Simulation summary

Calculations on cubic Li$_2$HgSn (space group F$\bar{4}$3m, cubic) with PET-OMAD-S (machine-learned potential) yield a volume of 19.0 Å³/atom.

With PBE+D3(BJ), we obtain for hexagonal MoNbSe$_4$ (space group P$\bar{6}$m2, hexagonal) a volume of 20.3 Å³/atom.

With SevenNet-0 (machine-learned potential), we obtain for Zr$_2$CIn MAX phase an elastic constant C44 of 41.37 GPa, a Poisson's ratio (Hill average) of 0.346, a longitudinal speed of sound in a polycrystal of 5.021 km/s, a transverse speed of sound in a polycrystal of 2.435 km/s and an elastic Debye temperature of 307.6 K.

With GGA-PBEsol, we obtain for monoclinic MgTi$_2$P$_2$O$_{10}$ (space group P2$_1$/c, monoclinic) (+1.5% shear strain between [010] and [100]) a hole mass (harmonic mean over directions) of 2.721 m_e, an energy relative to the unstrained cell of 0.591 meV/atom and a shear stress of 1.088 GPa.